OFR2 run on PdCoO2 delafossite, (10-10) biaxial strain, ε = +1.6% finished: N(E) within ~0.2 eV of EF = 0.173 states/eV per atom, mean Fermi velocity ⟨vF⟩ = 4.977 10⁵ m/s